Calculated properties

At the r2SCAN+rVV10 level, the reaction Ge-O + H2O → Ge-OH + H-O of one molecule with one Ge-O bond in GeO2 (amorphous) (at one 1.75 Å bond picked as typical, with the attacked Ge bonded to 4 O, and the leaving O to 2 Ge at an angle of 132° to the bond, in the product) (remark: a learned potential made the glass; the attacked bond doesn't fully break) shows a Bader charge of the attacked Ge of 2.51 e, a Bader charge of the leaving O of -1.31 e, a Bader charge of the molecule's O of -1.24 e and a Bader charge of the transferred H of 0.69 e.